Calculated properties

We ran DFT (r2SCAN) on the neutral Pd vacancy (V_Pd) (site 1 of 3) in La₃Pd₄ (R3̄) (28-atom cell) and found that its density of states within about 0.4 eV of the Fermi level is 0.630 states/eV per atom.
We ran SG4 on a thin (112̄0)-oriented layer of HgAsP (about 9 Å thick (on the ordered crystal's own axes)) and found that its ionization energy is 4.5 eV.